First-principles data

Cmcm YGe3 (010)/F-43m BN (100) junction; r2SCAN+rVV10; shortest distance across 2.15 Å; interface dipole -3.87 eV
Fm-3m InTe (100)/P42/mnm ZnF2 (100) junction; r2SCAN+rVV10; shortest distance across 2.78 Å; interface dipole -0.305 eV
Pm-3m CoGa (110)/Fm-3m LiF (100) junction; r2SCAN+rVV10; shortest distance across 2.93 Å; interface dipole 0.692 eV
Pm-3m RuAl (100)/Fm-3m NaBr (100) junction; r2SCAN+rVV10; shortest distance across 2.89 Å; interface dipole 1.71 eV
Cmcm YGe3 (010)/Fm-3m NaCl (100) junction; r2SCAN+rVV10; shortest distance across 2.82 Å; interface dipole 1.60 eV
Fm-3m TiC (100)/Fd-3m Ge (100) junction; r2SCAN+rVV10; shortest distance across 1.99 Å; interface dipole 0.243 eV
Cmcm HfGe2 (001)/Fm-3m SrO (100) junction, fit 2; r2SCAN+rVV10; shortest distance across 1.96 Å; interface dipole 3.60 eV
Fm-3m KF (100)/R-3c LaAlO3 (01-12) junction; r2SCAN+rVV10; shortest distance across 2.54 Å
P42/mnm IrO2 (110)/C2/m As2Te3 (001) junction; r2SCAN+rVV10; shortest distance across 1.78 Å; interface dipole 1.84 eV
Fm-3m TiN(100) on Fm-3m LiF(100); r2SCAN+rVV10; shortest distance across 2.78 Å; interface dipole 0.602 eV
I4/mmm In (101)/P-3m1 CaCd2P2 (0001) junction; r2SCAN+rVV10; shortest distance across 2.86 Å; interface dipole 0.0963 eV
Fm-3m Rh2P (100)/Fm-3m BaO (100) junction; r2SCAN+rVV10; shortest distance across 1.70 Å; interface dipole 3.96 eV